DFT-HSE06 predicts that AgMgSn [No. 107] (remark: doubtful: it relaxed to a cell whose proportions differ from the given one's by over 8%) has an E_form of -0.05 eV atom⁻¹. mBEEF gives MgNi₂Al [No. 123] an E_form of -0.52 eV atom⁻¹. AM05 gives ordered Rb₀.₅Cs₀.₅O₃ [No. 65] an E_form of -0.79 eV atom⁻¹. DFT-r2SCAN gives ordered Cd₀.₅Mg₀.₅Se₀.₂₅Te₀.₇₅ [No. 25] an E_form of -0.88 eV atom⁻¹. LAK gives ScTiCu4GaAl [P4/mmm] an E_form of -0.34 eV atom⁻¹. DFT-PBEsol predicts that CaMoS4 [I41/a] has an E_form of -0.87 eV atom⁻¹. PET-MAD-S 1.6 (machine-learned potential) predicts that Ga7P5As2 [R3m] has an E_form of -0.49 eV atom⁻¹. OFR2 gives Sr₂LaAl₉ [No. 166] (remark: doubtful: it includes the strain energy of another functional's geometry) an E_form of -0.31 eV atom⁻¹. DFT-PBEsol predicts that AcZn₂PN₄ [No. 121] has an E_form of -0.74 eV atom⁻¹. When CdSiO3 (monoclinic, P21/c) is measured, the formation enthalpy is -1189 kJ/mol (298 K). DFT-r2SCAN predicts that cadmium metasilicate [No. 72] has an E_form of -2.25 eV atom⁻¹. DFT-PBEsol predicts that Hf5ZrO3 [P31m] has an E_form of -1.79 eV atom⁻¹. BEEF-vdW predicts that Y3IrAg2 [P-3m1] has an E_form of -0.52 eV atom⁻¹. DFT-r2SCAN gives SrBi₂O₆ [No. 162] an E_form of -1.49 eV atom⁻¹. SevenNet-0 (machine-learned potential) predicts that strontium indate [No. 40] has an E_form of -1.84 eV atom⁻¹. DFT-HSE06 predicts that BeSnPAs [I212121] has an E_form of -0.27 eV atom⁻¹. r2SCAN+D3(BJ)-ATM gives LiNbO3-type zinc metagermanate [No. 161] an E_form of -1.72 eV atom⁻¹.